Calculated properties

SrAlSi in P-6m2 was studied in r²SCAN, where its unscreened intraband plasma energy equals 3.98 eV, its minimum Drude plasma frequency over polarization directions equals 3.23 eV, its position of the lowest plasmon resonance equals 12.64 eV, its interband threshold energy Eib equals 0.80 eV, its αs (opaque sample) equals 58 % and its VLT (10 nm film) equals 42 %.